First-principles data

Task: estimate the HSE06+D3(BJ) result for monoclinic Re₃S₄SeTe [Cm, No. 8] (remark: doubtful: it includes the strain energy of another functional's geometry).
Answer: formation energy -0.36 eV/atom

Task: estimate the HSE06 result for monoclinic Pb₅SnSi₄Ge₂ [Cm, No. 8].
Answer: formation energy 0.30 eV/atom